Q: What does r²SCAN give for an In atom (neighbours O at 2.04, 2.05 and 2.31 Å; H at 2.13 Å; nearest metal Zn at 2.97 Å; 2.1 Å from the defect) with the most spin in its sphere at an O vacancy holding one H (charge 0; as H on metal; the missing O was bonded to 1 In, 1 Ga and 1 Zn; nearest metals Ga at 2.0 Å, In at 2.1 Å, Zn at 2.5 Å, Zn at 3.3 Å and Zn at 3.7 Å) in amorphous 5:1:6 indium-gallium-zinc oxide (remark: not checked against measurements; a learned potential made the glass; it may ionize in a larger cell; this method's Ga and In couplings were 30 to 70% too small in two measured radicals; the isotropic part lacks core polarization; this form is never the stable one in HSE06)?
A: The isotropic part of the ¹¹⁵In hyperfine tensor is 5104 MHz, the smallest-magnitude eigenvalue of the In-115 hyperfine matrix is 5004 MHz, the ¹¹⁵In hyperfine coupling tensor principal component (intermediate in magnitude) is 5011 MHz and the principal ¹¹⁵In hyperfine coupling constant of greatest magnitude is 5297 MHz.

Q: What does HSE06 on r2SCAN geometries give for an In atom (neighbours O at 2.07, 2.08, 2.20 and 2.23 Å; nearest metal Zn at 3.19 Å; 2.08 Å from the defect) with the most spin in its sphere at an O vacancy holding one H (charge 0; as H on metal; the missing O was bonded to 2 In and 2 Zn; nearest metals Zn at 2.0 Å, In at 2.1 Å, In at 2.1 Å, Zn at 3.2 Å and Zn at 3.5 Å) in amorphous 5:1:3 indium-gallium-zinc oxide (remark: not checked against measurements; a learned potential made the glass; it may ionize in a larger cell; this method's Ga and In couplings were 30 to 70% too small in two measured radicals; the isotropic part lacks core polarization; this form is never the stable one in HSE06)?
A: The isotropic part of the ¹¹⁵In hyperfine tensor is 3430 MHz, the smallest-magnitude eigenvalue of the In-115 hyperfine matrix is 3348 MHz, the ¹¹⁵In hyperfine coupling tensor principal component (intermediate in magnitude) is 3352 MHz and the principal ¹¹⁵In hyperfine coupling constant of greatest magnitude is 3589 MHz.

Task: estimate the LAK on r2SCAN geometries result for the metal with the most spin at an O vacancy holding one H (charge 0; with one electron trapped on metals) in low-density amorphous InGaZnO₄ (5.24 g/cm³) (remark: not checked against measurements; a learned potential made the glass; the isotropic part lacks core polarization; such forms are almost never the stable ones; some sites may ionize in a larger cell; some sites have a separate and much higher structure than the next lower charge's).
Answer: ¹¹⁵In isotropic hfc, average over 16 sites occupied by In 5307 MHz, isotropic part of the ¹¹⁵In hyperfine tensor (lowest across 16 sites where the atom concerned is In) 2721 MHz, ¹¹⁵In contact hyperfine constant (max over sites where that atom is In, N = 16) 7396 MHz, 1σ of the ¹¹⁵In Fermi-contact hyperfine coupling across 16 sites where that is In 1555 MHz, ¹¹⁵In isotropic hfc, mean over 7 sites where it bonds to 3 O 6215 MHz and ¹¹⁵In isotropic hfc, mean over 9 sites where it bonds to 4 O 4602 MHz

Task: estimate the LAK on r2SCAN geometries result for an In atom (neighbours O at 2.11, 2.22, 2.27 and 2.42 Å; nearest metal Zn at 3.22 Å; 2.07 Å from the defect) with the most spin in its sphere at an O vacancy holding one H (charge 0; as H on metal; the missing O was bonded to 1 In, 1 Ga and 1 Zn; nearest metals Ga at 1.9 Å, Zn at 2.0 Å, In at 2.1 Å, In at 3.2 Å and In at 3.2 Å) in amorphous In-Ga-Zn oxide (In:Ga:Zn = 2:3:1) (remark: not checked against measurements; a learned potential made the glass; it may ionize in a larger cell; the isotropic part lacks core polarization; this form is never the stable one in HSE06).
Answer: isotropic part of the ¹¹⁵In hyperfine tensor 8297 MHz, smallest-magnitude eigenvalue of the In-115 hyperfine matrix 8214 MHz, ¹¹⁵In hyperfine coupling tensor principal component (intermediate in magnitude) 8217 MHz and principal ¹¹⁵In hyperfine coupling constant of greatest magnitude 8460 MHz

Task: estimate the LAK on r2SCAN geometries result for an In atom (neighbours O at 2.08, 2.09, 2.15, 2.23, 2.38 and 2.40 Å; nearest metal Ga at 2.96 Å; 6.86 Å from the defect) at an O vacancy holding one H (charge 0; as H on metal; the missing O was bonded to 3 Ga; nearest metals Ga at 2.1 Å, Ga at 2.3 Å, Ga at 2.5 Å, Ga at 3.2 Å and In at 3.4 Å) in indium gallium oxide (amorphous, 1 In per 5 Ga) (remark: not checked against measurements; a learned potential made the glass; the isotropic part lacks core polarization; this form is never the stable one in HSE06).
Answer: isotropic part of the ¹¹⁵In hyperfine tensor 41.7 MHz, smallest-magnitude eigenvalue of the In-115 hyperfine matrix 41.1 MHz, ¹¹⁵In hyperfine coupling tensor principal component (intermediate in magnitude) 41.2 MHz and principal ¹¹⁵In hyperfine coupling constant of greatest magnitude 43.0 MHz

Task: estimate the r²SCAN result for an In atom (neighbours O at 2.07, 2.15, 2.22 and 2.23 Å; nearest metal Zn at 3.12 Å; 2.8 Å from the defect) with the most spin in its sphere at an O vacancy holding one H (charge 0; as H on metal; the missing O was bonded to 3 In; nearest metals In at 2.0 Å, In at 2.3 Å, Zn at 2.8 Å, In at 2.8 Å and Zn at 3.2 Å) in indium zinc oxide (amorphous, 1 In per 1 Zn) (remark: not checked against measurements; a learned potential made the glass; it may ionize in a larger cell; this method's Ga and In couplings were 30 to 70% too small in two measured radicals; the isotropic part lacks core polarization; this form is never the stable one in HSE06).
Answer: isotropic part of the ¹¹⁵In hyperfine tensor 2890 MHz, smallest-magnitude eigenvalue of the In-115 hyperfine matrix 2829 MHz, ¹¹⁵In hyperfine coupling tensor principal component (intermediate in magnitude) 2836 MHz and principal ¹¹⁵In hyperfine coupling constant of greatest magnitude 3007 MHz

Q: What does LAK on r2SCAN geometries give for an In atom (neighbours O at 2.07, 2.12, 2.17 and 2.22 Å; H at 1.94 Å; nearest metal In at 3.25 Å; 1.94 Å from the defect) at an O vacancy holding one H (charge 0; as H on metal; the missing O was bonded to 2 In, 1 Ga and 1 Zn; nearest metals Zn at 1.9 Å, Ga at 2.0 Å, In at 2.5 Å, In at 3.0 Å and In at 3.6 Å) in amorphous 3:2:1 indium-gallium-zinc oxide (remark: not checked against measurements; a learned potential made the glass; it may ionize in a larger cell; the isotropic part lacks core polarization; this form is never the stable one in HSE06)?
A: The isotropic part of the ¹¹⁵In hyperfine tensor is 477 MHz, the smallest-magnitude eigenvalue of the In-115 hyperfine matrix is 458 MHz, the ¹¹⁵In hyperfine coupling tensor principal component (intermediate in magnitude) is 460 MHz and the principal ¹¹⁵In hyperfine coupling constant of greatest magnitude is 512 MHz.

Q: What does HSE06 on r2SCAN geometries give for an In atom (neighbours O at 2.10, 2.12, 2.18, 2.24, 2.26 and 2.44 Å; nearest metal Ga at 3.06 Å; 4.8 Å from the defect) at an O vacancy with one H 3.2 Å away (charge 0; as H on metal; the missing O was bonded to 1 In and 2 Ga; the metals nearest to the vacant site are In at 1.6 Å, Ga at 2.0 Å, Ga at 2.7 Å, Ga at 3.5 Å and In at 3.7 Å) in indium gallium oxide (amorphous, 1 In per 1 Ga) (remark: not checked against measurements; a learned potential made the glass; this method's Ga and In couplings were 30 to 70% too small in two measured radicals; the isotropic part lacks core polarization; this form is never the stable one in HSE06)?
A: The isotropic part of the ¹¹⁵In hyperfine tensor is 43.0 MHz, the smallest-magnitude eigenvalue of the In-115 hyperfine matrix is 40.4 MHz, the ¹¹⁵In hyperfine coupling tensor principal component (intermediate in magnitude) is 41.1 MHz and the principal ¹¹⁵In hyperfine coupling constant of greatest magnitude is 47.6 MHz.

Q: What does LAK on r2SCAN geometries give for an In atom (neighbours O at 2.06, 2.09, 2.18, 2.24 and 2.28 Å; nearest metal Ga at 3.03 Å; 2.2 Å from the defect) at an O vacancy with one H 3.9 Å away (charge 0; as H on metal; the missing O was bonded to 1 In and 2 Ga; the metals nearest to the vacant site are Ga at 1.4 Å, In at 2.2 Å, In at 2.5 Å, In at 2.6 Å and In at 3.6 Å) in amorphous In-Ga oxide (In:Ga = 3:1) (remark: not checked against measurements; a learned potential made the glass; the isotropic part lacks core polarization; this form is never the stable one in HSE06)?
A: The isotropic part of the ¹¹⁵In hyperfine tensor is 373 MHz, the smallest-magnitude eigenvalue of the In-115 hyperfine matrix is 346 MHz, the ¹¹⁵In hyperfine coupling tensor principal component (intermediate in magnitude) is 347 MHz and the principal ¹¹⁵In hyperfine coupling constant of greatest magnitude is 425 MHz.

Q: What does HSE06 on r2SCAN geometries give for an In atom (neighbours O at 2.05, 2.09, 2.13, 2.16 and 2.18 Å; nearest metal Zn at 2.94 Å; 4.96 Å from the defect) at an O vacancy with one H 3.4 Å away (charge 0; as H on metal; the missing O was bonded to 2 Ga and 1 Zn; the metals nearest to the vacant site are Ga at 1.3 Å, Ga at 2.0 Å, Zn at 2.6 Å, Zn at 3.1 Å and Zn at 3.4 Å) in amorphous In-Ga-Zn oxide (In:Ga:Zn = 1:1:2) (remark: not checked against measurements; a learned potential made the glass; this method's Ga and In couplings were 30 to 70% too small in two measured radicals; the isotropic part lacks core polarization; this form is never the stable one in HSE06)?
A: The isotropic part of the ¹¹⁵In hyperfine tensor is 75.7 MHz, the smallest-magnitude eigenvalue of the In-115 hyperfine matrix is 72.9 MHz, the ¹¹⁵In hyperfine coupling tensor principal component (intermediate in magnitude) is 73.8 MHz and the principal ¹¹⁵In hyperfine coupling constant of greatest magnitude is 80.4 MHz.

Q: What does HSE06 on r2SCAN geometries give for an In atom (neighbours O at 2.00, 2.05, 2.12, 2.13 and 2.56 Å; nearest metal Ga at 3.17 Å; 4.63 Å from the defect) at an O vacancy (charge +1; the missing O was bonded to 3 Ga; nearest metals Ga at 1.8 Å, Ga at 2.1 Å, Ga at 3.0 Å, Zn at 3.1 Å and Ga at 3.5 Å) in amorphous 1:4:1 indium-gallium-zinc oxide (remark: not checked against measurements; a learned potential made the glass; this method's Ga and In couplings were 30 to 70% too small in two measured radicals; the isotropic part lacks core polarization; this form is never the stable one in HSE06)?
A: The isotropic part of the ¹¹⁵In hyperfine tensor is 185 MHz, the smallest-magnitude eigenvalue of the In-115 hyperfine matrix is 183 MHz, the ¹¹⁵In hyperfine coupling tensor principal component (intermediate in magnitude) is 183 MHz and the principal ¹¹⁵In hyperfine coupling constant of greatest magnitude is 190 MHz.

Q: What does LAK on r2SCAN geometries give for an In atom (neighbours O at 2.13, 2.13, 2.15, 2.33 and 2.46 Å; nearest metal Ga at 2.93 Å; 1.96 Å from the defect) with the most spin in its sphere at an O vacancy (charge +1; the missing O was bonded to 2 In and 1 Ga; nearest metals In at 2.0 Å, Ga at 2.0 Å, In at 2.0 Å, In at 3.5 Å and In at 3.9 Å) in amorphous In-Ga oxide (In:Ga = 2:1) (remark: not checked against measurements; a learned potential made the glass; the structure isn't a minimum in HSE06; it may ionize in a larger cell; the isotropic part lacks core polarization; this form is never the stable one in HSE06)?
A: The isotropic part of the ¹¹⁵In hyperfine tensor is 1974 MHz, the smallest-magnitude eigenvalue of the In-115 hyperfine matrix is 1917 MHz, the ¹¹⁵In hyperfine coupling tensor principal component (intermediate in magnitude) is 1918 MHz and the principal ¹¹⁵In hyperfine coupling constant of greatest magnitude is 2086 MHz.

Task: estimate the HSE06 on r2SCAN geometries result for an In atom (neighbours O at 2.08, 2.15, 2.22, 2.24 and 2.62 Å; nearest metal In at 3.13 Å; 3.65 Å from the defect) with the most spin in its sphere at an O vacancy (charge +1; the missing O was bonded to 3 In; nearest metals In at 2.2 Å, In at 2.3 Å, In at 2.8 Å, Zn at 3.6 Å and In at 3.7 Å) in amorphous 10:1:1 indium-gallium-zinc oxide (remark: not checked against measurements; a learned potential made the glass; it may ionize in a larger cell; this method's Ga and In couplings were 30 to 70% too small in two measured radicals; the isotropic part lacks core polarization; this form is never the stable one in HSE06).
Answer: isotropic part of the ¹¹⁵In hyperfine tensor 3116 MHz, smallest-magnitude eigenvalue of the In-115 hyperfine matrix 3054 MHz, ¹¹⁵In hyperfine coupling tensor principal component (intermediate in magnitude) 3057 MHz and principal ¹¹⁵In hyperfine coupling constant of greatest magnitude 3236 MHz

Q: What does r²SCAN give for an In atom (neighbours O at 2.10, 2.19, 2.20, 2.21 and 2.37 Å; nearest metal Zn at 3.02 Å; 2.1 Å from the defect) at an O vacancy holding one H (charge 0; as H on metal; the missing O was bonded to 1 In and 3 Zn; nearest metals Zn at 1.6 Å, In at 2.1 Å, Zn at 2.1 Å, Zn at 2.1 Å and Zn at 3.1 Å) in indium zinc oxide (amorphous, 1 In per 3 Zn) (remark: not checked against measurements; a learned potential made the glass; it may ionize in a larger cell; this method's Ga and In couplings were 30 to 70% too small in two measured radicals; the isotropic part lacks core polarization; this form is never the stable one in HSE06)?
A: The isotropic part of the ¹¹⁵In hyperfine tensor is 898 MHz, the smallest-magnitude eigenvalue of the In-115 hyperfine matrix is 871 MHz, the ¹¹⁵In hyperfine coupling tensor principal component (intermediate in magnitude) is 874 MHz and the principal ¹¹⁵In hyperfine coupling constant of greatest magnitude is 951 MHz.

Task: estimate the LAK on r2SCAN geometries result for an In atom (neighbours O at 2.09, 2.09, 2.10, 2.16 and 2.21 Å; nearest metal Zn at 3.09 Å; 4.26 Å from the defect) at an O vacancy with one H 3.0 Å away (charge 0; as H on metal; the missing O was bonded to 2 In, 1 Ga and 1 Zn; the metals nearest to the vacant site are In at 2.0 Å, In at 2.1 Å, In at 2.5 Å, Zn at 2.6 Å and Ga at 3.2 Å) in amorphous 3:1:1 indium-gallium-zinc oxide (remark: not checked against measurements; a learned potential made the glass; the isotropic part lacks core polarization; this form is never the stable one in HSE06).
Answer: isotropic part of the ¹¹⁵In hyperfine tensor 33.8 MHz, smallest-magnitude eigenvalue of the In-115 hyperfine matrix 32.1 MHz, ¹¹⁵In hyperfine coupling tensor principal component (intermediate in magnitude) 32.5 MHz and principal ¹¹⁵In hyperfine coupling constant of greatest magnitude 36.8 MHz